Simulation summary

With GGA-PBE, we obtain for the point defect P_{O} (site 1 of 2) in ordered Hf0.5Zr0.5GeO4 (I-4, #82) (1 out of 16) a total magnetic moment per cell of 1 Bohr magnetons and a largest atomic spin magnetic moment of 0.372 Bohr magnetons.

With r²SCAN, we obtain for the neutral point defect V_{C} (site 1 of 2) in 4H-silicon carbide (P6_3mc, #186) (72-atom supercell) (remark: doubtful) a total magnetic moment per cell of 2 Bohr magnetons.

With WC, we obtain for a neutral Ge interstitial in hexagonal-diamond Ge (P63/mmc) (48-atom cell) (remark: doubtful) a total magnetic moment per cell of 0.454 Bohr magnetons and a largest atomic spin magnetic moment of 0.041 Bohr magnetons.

With GGA-PBE, we obtain for the point defect La_{Sr} in SrIn2P2 (P6_3/mmc, #194) (1 out of 6) (remark: doubtful: the moment doesn't fit the electron count, so bands are partly filled on this k-mesh) a total magnetic moment per cell of 0.778 Bohr magnetons and a largest atomic spin magnetic moment of 0.057 Bohr magnetons.

With GGA-PBEsol, we obtain for the neutral point defect V_{O} (site 1 of 5) in Ba3Sr2Ta2Nb2O15 (P3m1, #156) (24-atom supercell) (remark: doubtful) a total magnetic moment per cell of 0.057 Bohr magnetons and a largest atomic spin magnetic moment of 0.011 Bohr magnetons.

With TPSS, we obtain for the neutral point defect V_{Rb} in Rb3As5O9 (P31m, #157) (34-atom supercell) a total magnetic moment per cell of 1 Bohr magnetons and a largest atomic spin magnetic moment of 0.095 Bohr magnetons.

With r²SCAN, we obtain for the point defect Eu_{In} in ordered In0.5Ga0.5N (P-4m2, #115) ((001) biaxial strain ε_∥ = -0.5% (ordered-cell indexing), 25% Eu) a total magnetic moment per cell of 6 Bohr magnetons and a largest atomic spin magnetic moment of 5.992 Bohr magnetons.

With AM05, we obtain for the point defect N_{O} (next to 1 Ge and 2 Si) in ordered Ge0.5Si0.5O2 (Cmmm, #65) (doped with 6.25% nitrogen and biaxially strained by +2% in the (001) plane (tetragonal {001})) a total magnetic moment per cell of 1 Bohr magnetons and a largest atomic spin magnetic moment of 0.779 Bohr magnetons.

Calculations on the neutral point defect Sc_{Ni} in half-Heusler ScNiSb (24-atom supercell) with GGA-PBEsol (remark: doubtful) yield a total magnetic moment per cell of 0.371 Bohr magnetons and a largest atomic spin magnetic moment of 0.061 Bohr magnetons.

With GGA-PBE, we obtain for the neutral point defect V_{Sb} (site 2 of 2) in In6P3AsSb2 (P3m1, #156) (36-atom supercell) (remark: doubtful: the moment doesn't fit the electron count, so bands are partly filled on this k-mesh) a total magnetic moment per cell of 0.530 Bohr magnetons and a largest atomic spin magnetic moment of 0.042 Bohr magnetons.

Calculations on a neutral Si vacancy in TiSiO4 (Cmmm) (24-atom cell) with GGA-PBE yield a total magnetic moment per cell of 3.938 Bohr magnetons and a largest atomic spin magnetic moment of 0.805 Bohr magnetons.

Calculations on the point defect Pb_{Li} (next to 4 Bi and 4 Li) in cubic lithium bismuthide (1 out of 24) with PBE+D3(BJ) (remark: doubtful) yield a total magnetic moment per cell of 0.000 Bohr magnetons and a largest atomic spin magnetic moment of 0.000 Bohr magnetons.

With DFT-LDA, we obtain for the neutral point defect Ga_{S} in ordered In0.75Ga0.25Se0.75S0.25 (P3m1, #156) (32-atom supercell) (remark: doubtful: the moment doesn't fit the electron count, so bands are partly filled on this k-mesh) a total magnetic moment per cell of 0.556 Bohr magnetons and a largest atomic spin magnetic moment of 0.095 Bohr magnetons.

With GGA-PBEsol, we obtain for the neutral point defect V_{Ge} (site 3 of 3) in ordered Ge0.375Si0.625 (Cm, #8) (32-atom supercell) (remark: doubtful) a total magnetic moment per cell of 0.368 Bohr magnetons and a largest atomic spin magnetic moment of 0.065 Bohr magnetons.

With GGA-PBE, we obtain for P substituting for O (site 2 of 4) in HfZrTi2O8 (Cmm2) (3.12% P) a total magnetic moment per cell of 1 Bohr magnetons and a largest atomic spin magnetic moment of 0.794 Bohr magnetons.

Calculations on the point defect In_{Si} in c-silicon (1 out of 54) with DFT-LDA (remark: doubtful) yield a total magnetic moment per cell of 0.194 Bohr magnetons and a largest atomic spin magnetic moment of 0.024 Bohr magnetons.